Computed values

r2SCAN+U run on Mn(BF4)F in Pnma, orthorhombic finished: crystal density = 2.92 g/cc, ΔE vs. competing phases = 15 meV/atom
r2SCAN+rVV10 run on GeSb4Se4 in P-3m1 finished: crystal density = 5.93 g/cc, ΔE vs. competing phases = 35 meV/atom, cohesive energy = 3.06 eV per atom, DOS at E_F = 0.01 per eV per atom
r2SCAN meta-GGA run on YZn3P3 in P63/mmc finished: crystal density = 4.64 g/cc, ΔE vs. competing phases = -17 meV/atom, cohesive energy = 3.42 eV per atom
r2SCAN meta-GGA run on distrontium stannate (Sr2SnO4) in P42/ncm, tetragonal finished: crystal density = 5.71 g/cc, ΔE vs. competing phases = -11 meV/atom, cohesive energy = 5.24 eV per atom